Calculated properties

## c-indium sesquioxide, nitrogen interstitial (N(i)), net charge +3 e
hybrid DFT (HSE06) results
remark: rough, as an atom is too loosely held to be harmonic
spring constant for stretching between nitrogen and each of the 2 closest oxygen atoms adjacent to it or to its initial position: 45.7 eV/Å²
stretching constant k(N–O) for the 3rd–4th nearest O among atoms neighboring N or its starting site: 1.4 eV/Å²